Calculations on Sr₃Cu₂O₅ (Immm) with r2SCAN+U yield a G-modulus of 65 GPa and a Young's modulus (Y) of 163 GPa.
Calculations on KNaAl₂Sb₈ (P2₁/m) with r2SCAN+rVV10 yield a crystal density of 4.77 g/cm^3, an energy above the convex hull of competing phases of 9 meV per atom and an atomization energy per atom of 2.92 eV atom⁻¹.
With isotropic Eliashberg theory in PBEsol, we obtain for Ti₄SiN₃ (P6₃/mmc) a T_c (isotropic Migdal–Eliashberg) of 3.6 K.
Calculations on Sc₃AlO (Pm-3m) (spin-orbit: if heavy) with anisotropic Eliashberg theory in r2SCAN yield an anisotropic Eliashberg T_c (r2SCAN, with any spin-orbit correction) of 0.8 K.
Calculations on Sc₂SCl₂ (P-3m1) with r2SCAN+rVV10 yield an energy width ΔE of the transparent range above the lowest plasmon resonance of 2.42 eV, a spectral width of the hyperbolic region of 1.17 eV, a CIELAB chroma of 11, a CIELAB lightness of 75, an a* (CIE 1976 L*a*b*) of 5 and a CIELAB b* of -10.
With r2SCAN+rVV10, we obtain for CsRbZn2MnTe4 (Ima2) a maximum atomic magnetic moment μ_max of 4.33 Bohr magnetons, a J_s of 0.00 T and a ferromagnetic stabilization energy relative to the lowest competing magnetic order of -8 meV per magnetic atom.
With DFT-r2SCAN, we obtain for the Rb₃ReO₅(100) surface (P-42₁m) a surface formation energy of 0.34 J/m^2.
With r2SCAN with independent particles and HSE06's gap, we obtain for Zn₂Ge₃Te₅ (R3m) a variation of the optical absorption onset with polarisation of 0.03 eV, a high-frequency dielectric constant ε_∞ in the independent-particle approximation of 18.98, a theoretical maximum solar cell efficiency for a film 30 nm thick of 23.9 % and a linear absorption coefficient at a wavelength of 589 nm of 59.86 per μm.
With DFT-r2SCAN, we obtain for OsIr₂ZnGa₂Ge₂ (P-4n2) a volume of 15.1 A^3/atom.
With Boltzmann equation in the hybrid HSE06, we obtain for SrCrF₅ (C2/c) (temperature: 300) (remark: without scattering by spins) a direction-averaged lattice thermal conductivity κ_lat at 300 K from the HSE06 phonon BTE of 2.73 W/m-K, a smallest eigenvalue of the HSE06 κ_l tensor at 300 K of 1.90 W/m-K and a κ_L,max/κ_L,min (HSE06, 300 K) of 1.7.
Calculations on PrNdTe2 (P-3m1) with r2SCAN+rVV10 yield a spectral width of the hyperbolic region of 0.00 eV, a CIELAB chroma of 16, a CIELAB lightness of 56, an a* (CIE 1976 L*a*b*) of 16, a CIELAB b* of 2 and a lowest of the three principal plasma energies of 3.03 eV.
Calculations on TiNbVB₆ (P-6m2) with DFT-r2SCAN (remark: the magnetic order is undecided) yield a maximum atomic magnetic moment μ_max of 0.56 Bohr magnetons, a J_s of 0.00 T, a magnitude of the spin polarisation of the Fermi-level density of states of 0.00 % and a ferromagnetic stabilization energy relative to the lowest competing magnetic order of -1 meV per magnetic atom.
With r2SCAN+D4, we obtain for As₂Te₂Se (R-3m) a bulk modulus B of 33 GPa.
Calculations on Pd5Ag2Au5 (P-4m2) (spin-orbit: if heavy) with the Boltzmann equation for a metal (on r2SCAN's electron-phonon coupling, with PBEsol's spin-orbit correction) yield a ρ_ph(300 K) from r2SCAN with any SOC correction of 3.93 uOhm cm, an electrical resistivity due to phonon scattering at 300 K in the direction of highest conductivity (r²SCAN plus any spin-orbit coupling correction) of 3.44 uOhm cm, a resistivity anisotropy ρ_max/ρ_min (r2SCAN, with any spin-orbit correction) of 1.59, a r2SCAN electron mean free path at 300 K, including any spin-orbit correction of 56.4 nm, a Drude scattering time τ at 300 K of 69.8 fs and a line resistivity at 8 nm linewidth and 300 K (square cross-section, r2SCAN with any spin-orbit coupling correction) of 34.3 uOhm cm.
With r2SCAN+rVV10, we obtain for Sr2ZnTaO6 (I4/m) a ΔH_f of -2.80 eV atom⁻¹.
With DFT-r2SCAN, we obtain for La₄BiO₄I (Cmmm) a crystal density of 6.86 g/cm^3, an energy above the convex hull of competing phases of -54 meV per atom and an atomization energy per atom of 6.16 eV atom⁻¹.
Calculations on ZrNbCN (P4/mmm) with DFT-r2SCAN yield a crystal density of 7.46 g/cm^3, an energy above the convex hull of competing phases of 22 meV per atom, an atomization energy per atom of 7.40 eV atom⁻¹ and a density of states at the Fermi level of 0.28 per eV per atom.
With DFT-r2SCAN, we obtain for the LaWB₄(10-12) surface (P6/mmm) a surface formation energy of 1.50 J/m^2.
Calculations on alpha-NiS (P63/mmc) with DFT-HSE06 yield a calculated minimum direct band gap of 2.55 eV.
With DFT-r2SCAN, we obtain for the MgAlSiP₃(100) surface (C222₁) a surface formation energy of 1.16 J/m^2.
Calculations on CsAuP (Cmce) with DFT-HSE06 yield a calculated minimum direct band gap of 1.97 eV and a calculated E_g (with SOC) of 1.37 eV.
With DFT-r2SCAN, we obtain for the (100) surface of GaSbO4 (I41md) an IP of 8.04 eV.
Calculations on B2 ScCu (Pm-3m) with r2SCAN+rVV10 yield a spectral width of the hyperbolic region of 0.00 eV, a CIELAB chroma of 16, a CIELAB lightness of 68, an a* (CIE 1976 L*a*b*) of 6, a CIELAB b* of 15 and a lowest of the three principal plasma energies of 5.60 eV.
With r2SCAN+U, we obtain for Pt₂TiO₆ (P321) a crystal density of 9.35 g/cm^3 and an energy above the convex hull of competing phases of 56 meV per atom.